Computed values

Q: What does B2GP-PLYP-D3(BJ)//ωB97X-D3(BJ) give for the gas-phase dissociative ionization e⁻ + AlMePh → AlMe⁺ + Ph + 2 e⁻ (remark: not checked against measurements)?
A: The thermochemical threshold at 0 K is 10.09 eV.